SnCuPdRh (F-43m, No. 216) was studied in r2SCAN, where its density of states at the Fermi level with spin-orbit coupling equals 0.58 per eV per atom.

Nb5B2Sb (I4/mcm, No. 140) was studied in r2SCAN, where its density of states at the Fermi level with spin-orbit coupling equals 0.28 per eV per atom.

Within r2SCAN, Zn3IrSr2Ge4 (P-4m2, No. 115) is found to have a density of states at the Fermi level with spin-orbit coupling of 0.44 per eV per atom.

Within r2SCAN, Co6Nb5Ta2 (R-3m, No. 166) is found to have a density of states at the Fermi level with spin-orbit coupling of 0.93 per eV per atom and an E_coh with spin-orbit coupling of 5.84 eV atom⁻¹.

Ca2Rh4PtSb3 (P-4m2) was studied in r2SCAN, where its density of states at the Fermi level with spin-orbit coupling equals 0.75 per eV per atom.

CuAgYTe3 (P21/m, No. 11) was studied in r2SCAN+rVV10, where its density of states at the Fermi level with spin-orbit coupling equals 0.45 per eV per atom.

GaAuBa (P213, No. 198) was studied in r2SCAN, where its density of states at the Fermi level with spin-orbit coupling equals 0.23 per eV per atom.

IrMn3Si (P213, No. 198) was studied in r2SCAN, where its density of states at the Fermi level with spin-orbit coupling equals 0.43 per eV per atom and its E_coh with spin-orbit coupling equals 4.62 eV atom⁻¹.

Hf2ScN3 (P-3m1, No. 164) was studied in r2SCAN, where its density of states at the Fermi level with spin-orbit coupling equals 0.25 per eV per atom and its E_coh with spin-orbit coupling equals 7.10 eV atom⁻¹.

Pt2Ta3Ti3 (R32, No. 155) was studied in r2SCAN, where its density of states at the Fermi level with spin-orbit coupling equals 0.49 per eV per atom and its E_coh with spin-orbit coupling equals 6.48 eV atom⁻¹.

Within r2SCAN, CaY4Pt5 (P4/mmm) is found to have a density of states at the Fermi level with spin-orbit coupling of 0.47 per eV per atom and an E_coh with spin-orbit coupling of 5.60 eV atom⁻¹.

CsCl-type MoTa was studied in r2SCAN, where its density of states at the Fermi level with spin-orbit coupling equals 0.58 per eV per atom.